Calculated properties

- Nb$_4$V$_2$Mo$_3$ (P-3m1, No. 164): DFT (r2SCAN) volume 16 A^3/atom
- SrNiPdGe (P-6m2, No. 187): SevenNet-0 (machine-learned potential) enthalpy of formation -0.5 eV/atom
- C$_{12}$H$_4$F$_4$Cl$_2$O$_2$ (P-1, No. 2), at 4 GPa: r2SCAN+D3(BJ) wavenumber of the lowest-lying optical phonon at the Brillouin zone centre (negative if imaginary) 58.58 cm⁻¹
- CsNO2 (P3121): hybrid DFT (HSE06) calculated VBM–CBM gap 4.4 eV
- chalcopyrite ZnSiAs$_2$: DFT (r2SCAN) (remark: doubtful) electron effective mass m* 0.35 m₀
- Pb$_2$MgZn$_3$S$_6$ (Pm, No. 6): DFT (r2SCAN) electron effective mass m* 0.59 m₀
- CdHg2Te3 (P-3m1): mBEEF (remark: doubtful) density of states N(E) averaged over approximately E$_F$ ± 0.2 eV 0.508 states/eV per atom
- SnSe (P6$_3$mc, No. 186): DFT (LDA) calculated VBM–CBM gap 0.0 eV; vs measured: SnSe (orthorhombic distorted rocksalt): band gap = 0.9 eV
- Cr$_5$Te$_6$Se$_2$ (C2/m, No. 12): MACE-MPA-0 (machine-learned potential) volume 25 A^3/atom
- Mg$_2$HgZnTe$_4$ (P3m1, No. 156): LDA (VWN) harmonic mean of the directional hole effective masses 0.149 m₀
- WMoGeSi$_3$ (P4mm, No. 99), +2.25% biaxial strain in the (001) plane, other dimensions held: PET-MAD-S 1.6 (machine-learned potential) strain energy per atom 18.84 meV per atom, direction-averaged in-plane stress σ$_{ip}$ (positive for tension) 9.431 GPa
- TlSbSeTe (R3m): hybrid DFT (HSE06) volume 31 A^3/atom